When Cu substituting for Al in B2 RuAl (Pm-3m) (1 in 16) is calculated with MS-B86bl (remark: doubtful: it includes the strain energy of another functional's geometry), the substitution energy E_sub is 2.3 eV.
When Cu substituting for Co in Mo2Rh3Co3 (P-6m2) (1 in 9) is calculated with SevenNet-l3i5 (machine-learned potential), the substitution energy E_sub is 0.0 eV.
We ran DFT (r2SCAN) on a (100)-oriented ZrNi2Cu surface (I4/mmm, no. 139) (5.7 Å slab) and found that its work function φ is 4.0 eV.
We ran BEEF-vdW on a (100)-oriented ordered Mg0.2Zn0.8Se surface (I-4, no. 82) (13.5 Å slab) (remark: doubtful: it includes the strain energy of another functional's geometry) and found that its surface energy σ is 0.7 J m-2.
When a (010)-oriented ordered Cd0.25Zn0.75S0.75Te0.25 surface (Cm, no. 8) (7.9 Å slab) is calculated with DFT (r2SCAN), the surface energy σ is 0.2 J m-2.
When neutral oxygen in an interstitial position (O_{i}) in V5RuGa2 (P-4m2, no. 115) (cell size N_atoms = 32) is calculated with hybrid DFT (HSE06), the density of states within about 0.4 eV of the Fermi energy is 0.544 states/eV per atom.
We ran DFT (r2SCAN) on W substituting for Sc (12-fold site) in Sc5Pd4Si6 (C2/m) (1 in 10) and found that its unit-cell edge length a is 13.63 Å, its lattice parameter b is 9.501 Å, its c-axis lattice parameter is 3.942 Å, its average distance from the dopant site to its 12 nearest neighbors is 2.847 Å and its relative change in volume per atom is -1.899 %.
When LuY2Fe3Co6 (R-3m, no. 166) is calculated with DFT (PBEsol), the cell volume per atom is 14 A^3/atom.
We ran mTASK on a magnesium-on-iron substitution (Mg_{Fe}) in Sr2FeO3F (I4mm, no. 107) (1 of 4 replaced) and found that its net spin magnetization integrated over the cell is 4 μB and its largest local magnetic moment (spin contribution) is 4.096 μB.
When Pt4Ag (R-3m, no. 166) is calculated with DFT (r2SCAN), the E_form is 0.0 eV/atom.
When MoReS3Se (Cm, no. 8) is calculated with OFR2 (remark: doubtful: the average over energy may be far from the value at the Fermi level itself, and can even change the other way), the density of states within about 0.4 eV of the Fermi energy is 0.438 states/eV per atom.
We ran vdW-DF-cx on the (110) surface of Sc3Ir2Ga4 (C2/m) (7.8 Å film) and found that its density of states within about 0.2 eV of the Fermi energy is 0.667 states/eV per atom.
When a sheet of HfZr3S8 (P2/m) (1 layer) is calculated with rVV10, the cleavage energy is 0.4 J m-2.
We ran DFT (PBEsol) on a bismuth-on-manganese substitution (Bi_{Mn}) in L12 MnPt3 (1 of 8 replaced) (remark: doubtful) and found that its density of states within about 0.4 eV of the Fermi energy is 0.753 states/eV per atom.
We ran DFT-LDA on ordered Cd0.8Zn0.2S0.6Se0.4 (Cm, no. 8) and found that its orientationally averaged effective hole mass (harmonic average) is 0.181 m_e.
We ran PET-OMat-S (machine-learned potential) on InGa3Al2P3Sb2As (P1, no. 1) and found that its cell volume per atom is 25 A^3/atom.